When P substituting for As (3-fold site) in MoNiAs (P-62m) (1 in 9) is calculated with r²SCAN, the substitution energy is -1.06 eV. We ran r²SCAN on a Hf-on-Ti substitution in hexagonal Ti$_2$Co$_3$Si (P6$_3$/mmc, #194) (1 in 12) and found that its substitution energy is -0.03 eV.